Simulation summary

With r2SCAN, we obtain for an O atom (bonded to 4 Zn; 3.05 Å from the defect) at interstitial H (charge -1; as H on metal; nearest metals Zn at 1.6 Å, Zn at 1.7 Å, Zn at 2.4 Å, Zn at 2.6 Å and Zn at 3.1 Å) in a-In-Zn-O (cation ratio In:Zn = 1:5) (remark: such values missed their lab check; a learned potential made the glass; usually not the lowest form at this charge; the sign means little, as η is near 1) a C_Q (e²qQ/h) of ¹⁷O of 2.07 MHz and a quadrupolar asymmetry parameter ηQ of 0.97. Calculations on the reaction Ni(tmeda)* + O* → Ni(CH3N(CH3)CH2CHN(CH3)CH3)* + OH* on Ni(111) (tmeda: tetramethylethylenediamine) with rev-vdW-DF2 (remark: this method missed its lab check; a lower minimum lies just before the saddle) yield an E_act vs. separately adsorbed reactants of 1.70 eV. With B2GP-PLYP-D3(BJ)//ωB97X-D3(BJ), we obtain for the gas-phase dissociative ionization e⁻ + SiH2(NMe2) → SiH(NMe2) + H⁺ + 2 e⁻ (remark: not checked against measurements) a thermochemical threshold Eth(0 K) of 15.71 eV. Calculations on the reaction 7/12 WSi2(s) + SiH3N(CH3)2(g) → 1/4 Si3N4(s) + 17/12 SiC(s) + 7/12 WC(s) + 9/2 H2(g) with RPBE//rev-vdW-DF2 (remark: not checked against measurements) yield an electronic reaction energy ΔEr of -0.40 eV, a Gibbs free energy of reaction at 200 °C and 1 bar partial pressure of each gas of -2.67 eV, a Gibbs free energy of reaction at 300 °C and 1 bar partial pressure of each gas of -3.00 eV and a Gibbs free energy of reaction at 400 °C and 1 bar partial pressure of each gas of -3.33 eV. Calculations on the reaction SiH2(g) + Cl* → SiH2Cl* (insertion in a surface bond) at a surface Si atom that is rebonded to a step on stepped Si(001)-2x1:Cl surface, SB steps, rebonded edge structure (4.73 nm² slab cell) with RPBE//r2SCAN+rVV10 (remark: not checked against measurements; a structure isn't fully relaxed) yield an energy of adsorption before reaction, with negative values for bound states of -1.08 eV and an E(product, best site found) − E(separated reactants) of -2.36 eV. With scalar-relativistic r2SCAN, we obtain for a single gas-phase pair of neutral Be and Ca atoms (lowest electronic state found, unrestricted calculation) an expectation value of the total spin-squared operator S² at r = 0.07 Å of 12, an expectation value of the total spin-squared operator S² at r = 0.1 Å of 6.00, an expectation value of the total spin-squared operator S² at r = 0.125 Å of 6.00, an expectation value of the total spin-squared operator S² at r = 0.15 Å of 2.01, an expectation value of the total spin-squared operator S² at r = 0.2 Å of 2.00 and an expectation value of the total spin-squared operator S² at r = 0.25 Å of 2.00. Calculations on the reaction Cl* + H* → HCl(g) (recombinative desorption) at neighbouring atoms of two dimers in one row (Ge-Cl and Ge-H) on otherwise clean 2×1 surface of fully strained Si0.75Ge0.25(001) on Si, in-plane strain −1.0% (2.36 nm² slab cell) with HSE06-D3(BJ)//r2SCAN+rVV10 (remark: r2SCAN+rVV10 missed its lab check on barriers; one random arrangement of the alloy; the saddle may be that of another motion) yield an activation energy barrier (Ea) of 1.33 eV, an Ea,rev (from adsorbed products) of 0.12 eV and a ΔE‡_overall, largest rise from any state to a subsequent one, desorption step included of 1.68 eV. With HSE06, we obtain for wurtzite-type AlN with beryllium substituted on 12.5% and silicon on 12.5% of the cation sites (zero stress, single Al36Be6Si6N48 SQS, monodomain state) (remark: the same calculation in r2SCAN+rVV10 missed its lab check) a piezoelectric coefficient d33 of 4.5 pm/V, a piezoelectric coefficient d31 of -1.8 pm/V, a piezoelectric coefficient d15 of -2.1 pm/V and a thin-film piezoelectric coefficient d33,f along c, substrate-clamped of 3.43 pm/V.